bixbyite In2O3 (Ia-3), pair made of substitutional Zn on the In site and substitutional Ge on the In site (Zn_In–Ge_In), charge +1, spin 1/2, on the In site with 6 O at a mean 2.18 Å and the In site with 6 O at a mean 2.19 Å, about C1 symmetry, nucleus: In with 6 O at 2.14 to 2.26 Å, 4.71 Å from the atom with the most spin by DD-PBE0 on HSE06 geometries (remark: a lower, rearranged state exists) → ¹¹⁵In nuclear quadrupole coupling constant 94.0 MHz, Voronoi spin population of the atom -0.001 electrons